NaP2 [P2_1/m] was studied in the learned potential PET-MAD, at its own relaxed structure and not DFT's, where its relaxed volume (MLIP only) equals 24.08 A^3/atom, its MLIP formation energy of the MLIP-relaxed structure equals -0.351 eV per atom and its energy above the convex hull after relaxation with a machine-learned potential alone equals 61 meV atom⁻¹.
LiSb [P4/mmm] was studied in a learned potential, which relaxed it where DFT didn't, where its relaxed volume (MLIP only) equals 21.02 A^3/atom, its MLIP formation energy of the MLIP-relaxed structure equals -0.454 eV per atom and its energy above the convex hull after relaxation with a machine-learned potential alone equals 46 meV atom⁻¹.
Within a learned potential, which relaxed it where DFT didn't, Hf2CuGaAs2 [P-4m2] is found to have a relaxed volume (MLIP only) of 17.69 A^3/atom, a MLIP formation energy of the MLIP-relaxed structure of -0.622 eV per atom and an energy above the convex hull after relaxation with a machine-learned potential alone of 217 meV atom⁻¹.
KBiCo2O6 [P312] was studied in a learned potential, which relaxed it where DFT didn't, where its relaxed volume (MLIP only) equals 14.60 A^3/atom, its MLIP formation energy of the MLIP-relaxed structure equals -1.290 eV per atom and its energy above the convex hull after relaxation with a machine-learned potential alone equals 25 meV atom⁻¹.
LiAgAl2 [P4/mmm] was studied in a learned potential, which relaxed it where DFT didn't, where its relaxed volume (MLIP only) equals 16.43 A^3/atom, its MLIP formation energy of the MLIP-relaxed structure equals -0.067 eV per atom and its energy above the convex hull after relaxation with a machine-learned potential alone equals 88 meV atom⁻¹.
La2MgSb2Te3 [I4/mmm] was studied in a learned potential, which relaxed it where DFT didn't, where its relaxed volume (MLIP only) equals 29.59 A^3/atom, its MLIP formation energy of the MLIP-relaxed structure equals -1.325 eV per atom and its energy above the convex hull after relaxation with a machine-learned potential alone equals 48 meV atom⁻¹.
Within a learned potential, which relaxed it where DFT didn't, YPdAuPb [F-43m] is found to have a relaxed volume (MLIP only) of 20.37 A^3/atom, a MLIP formation energy of the MLIP-relaxed structure of -0.670 eV per atom and an energy above the convex hull after relaxation with a machine-learned potential alone of 65 meV atom⁻¹.
Within a learned potential, which relaxed it where DFT didn't, Li6CaCuAl [P3m1] is found to have a relaxed volume (MLIP only) of 19.60 A^3/atom, a MLIP formation energy of the MLIP-relaxed structure of -0.028 eV per atom and an energy above the convex hull after relaxation with a machine-learned potential alone of 59 meV atom⁻¹.